Simulation summary

Compound & Symmetry & Case & Method & Result \\
\hline
YTa₃N₆ & P2₁/m & phosphorus at the nitrogen position (PN) (site 1 of 6), doped with 2.78% phosphorus & r²SCAN & calculated largest energy gap near the Fermi level 0.720 eV; calculated energy gap between occupied and unoccupied states 0.720 eV \\
Hf₂TiSnZn₂N₂ & Amm2 & - & SOGGA11 & average volume per atom 15.6 Å³/atom \\
Bi₂S₂Te & R-3m & freestanding sheet, 3L & r2SCAN+rVV10 & energy of cleavage 0.30 J m-2 \\
Cr₃GaC & Cmcm & (110) surface, 5.4 Å thick film & PBEsol+DMFT & calculated bandgap energy 0.00 eV \\